Calculated properties

With LAK on r2SCAN geometries, we obtain for an O atom (bonded to 1 In, 1 Ga and 1 Zn; 3.27 Å from the defect) at an O vacancy (charge 0; the missing O was bonded to 2 In, 1 Ga and 1 Zn; nearest metals In at 1.8 Å, Zn at 1.9 Å, Ga at 2.2 Å, In at 2.7 Å and Zn at 3.2 Å) in amorphous-phase InGaZnO4 (remark: such values missed their lab check; a learned potential made the glass) a ¹⁷O quadrupolar coupling constant C_Q of 3.83 MHz.